First-principles data

- Ba3IrO6 (C2/m), +2.4% biaxial strain in the (010) plane: vdW-DF-cx net magnetic moment 0.3 μB per atom
- hexagonal CsNiF3 (No. 194), FM state: GGA-PBEsol net magnetic moment 0.4 μB per atom [experiment: CsNiF3 (phase not stated): saturation moment per atom = 0.12 μB (4.2 K, not the form ordering near 2.7 K)]
- Mn2Pd4InSb (No. 166): r²SCAN net magnetic moment 1.1 μB per atom
- SrCo3O4 (No. 65): PBEsol+U net magnetic moment 1.1 μB per atom
- MnC18N5H16O4 (P-1), +1.5% uniaxial strain along [001]: LDA+U net magnetic moment 0.1 μB per atom
- CrIr3 (P63/mmc), +2.25% uniaxial strain along [0001], other dimensions held: LDA net magnetic moment 0.0 μB per atom
- Mn2FeGa3 (No. 123): GGA-PBEsol net magnetic moment 0.3 μB per atom
- RuAuF6 (P-31c): r2SCANh net magnetic moment 0.4 μB per atom
- Zr2FePd (P4/mmm), spins 120° spiral: GGA-PBEsol net magnetic moment 0.0 μB per atom
- cubic perovskite BaNiO3 (Pm-3m), on the lattice of SrNiO3: r²SCAN (remark: doubtful) net magnetic moment 0.3 μB per atom
- ordered CoAl0.5In0.5O4 (No. 2), at the lattice parameters of Ir2AlInO8: HSE net magnetic moment 0.3 μB per atom
- β-MnO2 (P42/mnm), -0.75% biaxial strain in the (001) plane: TASK net magnetic moment 0.0 μB per atom
- CrNi7 (No. 225): OFR2 net magnetic moment 0.7 μB per atom
- VRhCoNi (No. 47): LDA net magnetic moment 0.1 μB per atom
- Y2Mn3CoSi4 (No. 115): r²SCAN net magnetic moment 0.7 μB per atom
- CoMo2Ni3GeSi5 (No. 99): GGA-PBEsol net magnetic moment 0.0 μB per atom
- SrVS3 (No. 36): WC net magnetic moment 0.1 μB per atom
- Mn2NiGaN (No. 123): GGA-PBEsol net magnetic moment 0.6 μB per atom
- CrRu2ZnGa (No. 59): r²SCAN net magnetic moment 0.3 μB per atom
- V2W3O12 (No. 60): r2SCAN+D3(BJ)-ATM net magnetic moment 0.2 μB per atom
- WNi7 (No. 225), +2.4% axial strain in the [111] direction: LDA (remark: doubtful) net magnetic moment 0.0 μB per atom
- La3FeAl2O9 (Cmmm), -1.6% uniaxial strain along [010]: r²SCAN net magnetic moment 0.3 μB per atom
- VSi3C4 (R3m): GGA-PBEsol net magnetic moment 0.1 μB per atom
- Co4Rh5Zn (No. 123): LDA net magnetic moment 0.8 μB per atom